DFT results

rev-vdW-DF2 predicts that ZrWS2 (space group Pmm2) (-2% uniaxial strain along [010]) has a density of states within about 0.2 eV of the Fermi level of 0.509 states/eV per atom, a mean Fermi velocity of 4.837 10⁵ m/s and a uniaxial stress, positive in tension of -4.969 GPa.